Calculated properties

compound & symmetry & case & method & result & observed \\
\hline
B2 CoFe & - & - & r2SCAN & near-Fermi-level density of states (DOS, window half-width ≈ 0.4 eV) 0.380 states/eV per atom; degree of spin polarisation around EF -28.44 %; maximum spin magnetic moment on a single atom 3.035 μB & ordered moment 2.9 μB (for Fe) \\
CoAgSiGe & No. 26 & - & r²SCAN+rVV10 & near-Fermi-level density of states (DOS, window half-width ≈ 0.4 eV) 0.399 states/eV per atom & - \\
LiRhAl2 & No. 225 & - & PBE & near-Fermi-level density of states (DOS, window half-width ≈ 0.4 eV) 0.375 states/eV per atom & - \\
Sr2ZrRuO6 & No. 87 & neutral Sr vacancy defect (VSr), 30-atom supercell & vdW-DF & near-Fermi-level density of states (DOS, window half-width ≈ 0.4 eV) 0.256 states/eV per atom; degree of spin polarisation around EF -24.34 %; net spin magnetisation per cell 7.902 μB; maximum spin magnetic moment on a single atom 1.668 μB & - \\